Computed values

thermal MoSi2 ALD on Si-terminated hexagonal MoSi2(10-11) using a MoOCl4/SiH4 pulse sequence, doses: 10 Pa for 2 s then 100 Pa for 10 s, with 5 s purges / a mean-field microkinetic model on RPBE//rev-vdW-DF2 (worse than guessing on published processes) (remark: this model missed its lab check; some by-products' volatility is assumed; saturation is unsure, as dense layers rebuild the surface; etching, with solid SiO2 favoured; that may be false, as this functional puts deposition too far uphill; the amount may depend on the film's assumed reach) / net Mo growth per cycle (200 °C): -5.0 atoms/nm² / net Si growth per cycle (200 °C): -10 atoms/nm²
plasma-free ALD of Mo metal on Mo(110) by successive pulses of Mo(CO)6, CH3CH2I and H2, doses: 10 Pa for 2 s then 100 Pa for 10 s then 100 Pa for 10 s, with 5 s purges / a mean-field microkinetic model on r²SCAN+rVV10//rev-vdW-DF2 (worse than guessing on published processes) (remark: this model missed its lab check; the model has no sink for the precursor's carbon, so any that stays limits growth; saturation is unsure, as dense layers rebuild the surface; unlimited, CVD-like growth from an endless supply of gas, with solid C favoured; not yet steady) / net Mo growth per cycle (300 °C): 860 atoms/nm²